Q: What does DFT (r2SCAN) give for NpSn₂ in Cmmm, no. 65?
A: The density is 9.87 g/cm^3, the energy above the convex hull of competing phases is 24 meV per atom, the E_coh is 4.05 eV per atom and the total DOS at the Fermi energy is 0.55 per eV per atom.

Q: What does r2SCAN+D4 give for germanium telluride in Pmn2₁, no. 31?
A: The density is 5.93 g/cm^3 and the energy above the convex hull of competing phases is 26 meV per atom.
Measurements on GeTe (R3m) find a density of 6.17 g/cm³ (single crystal, 298 K).

Task: estimate the DFT-PBEsol result for Na₄BaO₃ in P6̄m2, no. 187.
Answer: density 3.65 g/cm^3

Task: estimate the DFT (r2SCAN) result for Bi₂ThO₅ in R3̄m, no. 166.
Answer: density 10.03 g/cm^3, energy above the convex hull of competing phases 83 meV per atom and E_coh 5.38 eV per atom

Q: What does DFT (r2SCAN) give for Rh₂GeSb in Pmn2₁, no. 31 (no spin)?
A: The density is 9.83 g/cm^3, the E_coh is 4.88 eV per atom and the total DOS at the Fermi energy is 0.154 per eV per atom.

Task: estimate the r2SCAN+D4 result for HgCd₂Cl₆ in C2/m, no. 12.
Answer: density 4.64 g/cm^3 and energy above the convex hull of competing phases 12 meV per atom

Q: What does rev-vdW-DF2 give for TlBaOBr in C2/m, no. 12?
A: The density is 5.81 g/cm^3.

Q: What does r2SCAN+rVV10 give for lithium yttrium iodide in C2/m, no. 12?
A: The density is 4.37 g/cm^3, the energy above the convex hull of competing phases is 16 meV per atom and the E_coh is 3.23 eV per atom.